{"compound": "gaseous Zr(OMe)3(OSiMe3)⁻", "system": "doublet, anion of: trimethoxo(trimethylsiloxo)zirconium", "method": "ωB97X-D3(BJ)", "remark": "the ion is at best metastable", "highest Hirshfeld spin population on any one OMe ligand": 0.06, "Hirshfeld spin population of the OSiMe3 ligand": 0.05}